Simulation summary

When cubic ZnRuFeMo in F-43m, no. 216 is calculated with DFT-r2SCAN, the imaginary part of the interband dielectric function at 0.5 eV is 86, the imaginary part of the interband dielectric function at 0.75 eV is 71, the imaginary part of the interband dielectric function at 1 eV is 50, the imaginary part of the interband dielectric function at 1.25 eV is 41, the imaginary part of the interband dielectric function at 1.5 eV is 38 and the imaginary part of the interband dielectric function at 2 eV is 30.

We ran DFT-r2SCAN on Zr4InSbN2 in P-6m2 and found that its imaginary part of the interband dielectric function at 0.5 eV is 61, its imaginary part of the interband dielectric function at 0.75 eV is 37, its imaginary part of the interband dielectric function at 1 eV is 30, its imaginary part of the interband dielectric function at 1.25 eV is 28, its imaginary part of the interband dielectric function at 1.5 eV is 24 and its imaginary part of the interband dielectric function at 2 eV is 21.

We ran DFT-r2SCAN on La2Au2Sn in P4/mbm and found that its imaginary part of the interband dielectric function at 3 eV is 10 and its imaginary part of the interband dielectric function at 5 eV is 5.9.

We ran DFT-r2SCAN on orthorhombic Hg2Cs in Imma, no. 74 and found that its imaginary part of the interband dielectric function at 3 eV is 11 and its imaginary part of the interband dielectric function at 5 eV is 2.9.

When TaV2Ru in F-43m is calculated with DFT-r2SCAN, the imaginary part of the interband dielectric function at 0.5 eV is 69, the imaginary part of the interband dielectric function at 0.75 eV is 53, the imaginary part of the interband dielectric function at 1 eV is 46, the imaginary part of the interband dielectric function at 1.25 eV is 37, the imaginary part of the interband dielectric function at 1.5 eV is 41 and the imaginary part of the interband dielectric function at 2 eV is 34.

We ran DFT-r2SCAN on rhombohedral Sn4PdRh2 in R-3m, no. 166 and found that its imaginary part of the interband dielectric function at 3 eV is 14 and its imaginary part of the interband dielectric function at 5 eV is 8.1.

When hexagonal SnTiScN in P63mc, no. 186 is calculated with DFT-r2SCAN, the imaginary part of the interband dielectric function at 0.5 eV is 40, the imaginary part of the interband dielectric function at 0.75 eV is 33, the imaginary part of the interband dielectric function at 1 eV is 16, the imaginary part of the interband dielectric function at 1.25 eV is 19, the imaginary part of the interband dielectric function at 1.5 eV is 21 and the imaginary part of the interband dielectric function at 2 eV is 19.

When tetragonal Pd6NiTa in I4/mmm, no. 139 is calculated with DFT-r2SCAN, the imaginary part of the interband dielectric function at 0.5 eV is 46, the imaginary part of the interband dielectric function at 0.75 eV is 52, the imaginary part of the interband dielectric function at 1 eV is 56, the imaginary part of the interband dielectric function at 1.25 eV is 57, the imaginary part of the interband dielectric function at 1.5 eV is 43 and the imaginary part of the interband dielectric function at 2 eV is 34.

We ran DFT-r2SCAN on tetragonal In4AuPd5 in P4/mmm, no. 123 and found that its imaginary part of the interband dielectric function at 3 eV is 7.6 and its imaginary part of the interband dielectric function at 5 eV is 6.4.

When hexagonal AlAuLu in P-62m, no. 189 is calculated with DFT-r2SCAN, the imaginary part of the interband dielectric function at 0.5 eV is 22, the imaginary part of the interband dielectric function at 0.75 eV is 24, the imaginary part of the interband dielectric function at 1 eV is 25, the imaginary part of the interband dielectric function at 1.25 eV is 30, the imaginary part of the interband dielectric function at 1.5 eV is 29 and the imaginary part of the interband dielectric function at 2 eV is 20.

When tetragonal Rh2FeV in P4/mmm, no. 123 is calculated with DFT-r2SCAN, the imaginary part of the interband dielectric function at 3 eV is 24 and the imaginary part of the interband dielectric function at 5 eV is 7.1.

We ran DFT-r2SCAN on monoclinic SnAg2Mg8 in C2/m, no. 12 and found that its imaginary part of the interband dielectric function at 3 eV is 6.1 and its imaginary part of the interband dielectric function at 5 eV is 1.2.